{"compound": "Ru(0001) with hcp-site O at one-quarter-monolayer coverage in a (2×2) arrangement", "system": "band of the C-H stretch of CH2 bonded to C and two Ru (the higher in wavenumber of 2 such; one mode per cell) at the reacting site after the step ZnEt2 → ZnEt* + Et*, 1.0 nm² cell", "method": "rev-vdW-DF2", "remark": "the product may have lower forms", "d_avg of the bonds involved in the stretching mode [angstrom]": 1.105}
{"compound": "clean C54 TiSi₂(001) surface", "system": "surface Ti atom (bonded to H and 8 Si; 0.1 Å below the adsorbate-free surface's top heavy atom) beside reacted AlHMe2 (split into C2H6Al (on Si and Ti) and H (on Si and Ti)), coverage 0.64 per nm²", "method": "r²SCAN ΔSCF on r²SCAN+rVV10 geometries", "remark": "its lab check passed, but had no case like this; the thin slab distorts; the surface is metastable, as it has a lower form; its calibration, in a metal, may not carry over; other products may be lower", "binding energy of the Ti 2p3/2 photoemission line (zero at the Fermi level, calibrated using one measured line) [eV]": 453.70}
{"compound": "Ga-Zn-O in the amorphous phase (Ga:Zn at. ratio 2:1)", "system": "Ga atom (neighbours O at 1.84, 1.86 and 1.89 Å; H at 1.56 Å; nearest metal Ga at 2.78 Å; 1.56 Å from the defect) at an O vacancy holding one H (charge -1; as H on metal; the missing O was bonded to 3 Ga; nearest metals Ga at 1.2 Å, Ga at 1.8 Å, Ga at 2.8 Å, Ga at 2.9 Å and Zn at 3.5 Å)", "method": "LAK ΔSCF on r²SCAN geometries", "remark": "not checked against measurements; a learned potential made the glass; metals trap two of the electrons; without the cell's charged background, about 0.2 eV higher per unit of positive charge", "Ga 2p BE shift vs. mean Ga BE of the defect-free film [eV]": -0.46}
{"compound": "α-aluminum(III) oxide", "space_group": "R3̄c, rhombohedral", "system": "F_{O}-Ge_{Al}, charge +1, spin 1/2, about C1 symmetry, nucleus: F with 3 Al at 1.82 to 2.12 Å, part of the defect, 2.3 Å from the atom with the most spin", "method": "HSE06 hybrid DFT", "remark": "this charge is never the stable one; in a test radical the isotropic part was over 25% off the all-electron value", "smallest-magnitude ¹⁹F HFC tensor principal component [MHz]": 769, "intermediate-magnitude principal value of the ¹⁹F hyperfine tensor [MHz]": 770, "largest-magnitude ¹⁹F HFC tensor principal component [MHz]": 1092, "core-polarization contribution to the isotropic ¹⁹F hyperfine constant [MHz]": -58.9}
{"compound": "amorphous SiO2 with 1.4 free OH per nm²", "system": "etch step (*O)3Si(OH) + H2O(g) → (*O)2Si(OH)2 + *OH (H2O breaking the Si-O back bond, with a neighbouring group of the surface as the proton's relay), at the Si that starts bonded to O at 1.62, O at 1.64, O at 1.64 and O at 1.66 Å, whose 1.64 Å bond breaks, 1.45 nm² cell", "method": "rev-vdW-DF2//r²SCAN+rVV10", "remark": "not checked against measurements; one patch of a glass that a learned potential made; one site of one small amorphous model; other bonds change too; the surface is metastable, as it has a lower form", "reaction energy from separated reactants to product [eV]": -0.80}
{"compound": "SiH₃SiHSiH₃ on Si-terminated Mo₃Si(110) with 5.9 I atoms per nm² preadsorbed", "system": "1.35 nm² cell", "method": "rev-vdW-DF2", "remark": "this method missed its lab check on clean surfaces; an adsorbate has partly split", "formation energy with SiH₄(g) and H₂(g) as reference states [eV]": 0.47, "adsorption energy difference from the bare surface (positive if weaker) [eV]": 2.57}
{"compound": "zinc-blende gallium phosphide", "system": "substitutional Tc impurity at the Ga site, in its lowest form at each charge", "method": "DD-r²SCAN", "remark": "not checked against measurements", "defect relaxation volume in charge state +1 at EF = E_VBM [Å3]": 0.2, "relaxation volume in charge state +1 with the Fermi level at the conduction band minimum [Å3]": -2.7, "∂E^f/∂ε_biax, (001) plane, tensile ε > 0, q = +1, EF = VBM [meV/%]": -1, "dE^f/dε under [110] uniaxial tension, charge state +1, EF = EV [meV/%]": -1}
{"compound": "B-ditantalum pentoxide", "system": "Na_{Ta} defect", "method": "HSE06 hybrid DFT", "remark": "this charge state isn't settled", "off-center distance of the Na dopant, charge state 0 [angstrom]": 0.35}
{"compound": "Dy2O3", "space_group": "Ia-3", "system": "Co on Dy's site, on the 8a site with 6 O neighbours at a mean 2.28 Å", "method": "DD-RSH-CAM", "remark": "a further charge may be stable; this method missed its lab check", "maximum stable charge state [e]": 2, "lowest charge state that is stable [e]": -1}
{"compound": "amorphous In-Ga-Zn oxide (In:Ga:Zn = 1:3:6)", "system": "O atom (bonded to 2 Ga and 1 Zn; 3.42 Å from the defect) at an O vacancy holding one H (charge +1; as H on metal; the missing O was bonded to 1 Ga and 3 Zn; nearest metals Ga at 1.8 Å, Zn at 2.0 Å, Zn at 2.3 Å, Zn at 2.8 Å and Ga at 3.4 Å)", "method": "r2SCAN meta-GGA", "remark": "not checked against measurements; a learned potential made the glass; without the cell's charged background, about 0.2 eV higher per unit of positive charge; with the core hole its sign may differ", "initial-state O 1s core-level shift (CLS) from the mean O binding energy in the defect-free film [eV]": 0.01, "O 1s binding energy shift without final-state effects, relative to the same atom in the absence of the defect [eV]": 0.02}
{"compound": "amorphous In-Ga oxide (In:Ga = 2:1)", "system": "H atom (of a hydroxyl; nearest O at 0.984 and 1.98 Å; its O has Ga at 1.93 Å (which has 5 O), In at 2.34 Å (6 O), In at 2.40 Å (5 O)) at interstitial H (charge -1; as a hydroxyl; nearest metals Ga at 2.4 Å, In at 2.5 Å, In at 2.7 Å, In at 2.9 Å and In at 3.0 Å)", "method": "r2SCAN meta-GGA", "remark": "such values missed their lab check, which had only other elements; a learned potential made the glass; the structure isn't a minimum in HSE06; it may ionize in a larger cell; metals trap two of the electrons, and in HSE06 such forms are almost never as stable as charge +1", "²H C_Q [MHz]": 0.238, "quadrupole asymmetry parameter η": 0.04}
{"compound": "gas-phase dissociative ionization e⁻ + AsMe2(tBu) → AsMe2⁺ + tBu + 2 e⁻", "method": "B2GP-PLYP-D3(BJ)//ωB97X-D3(BJ)", "remark": "not checked against measurements", "thermodynamic threshold (T = 0 K) [eV]": 10.26}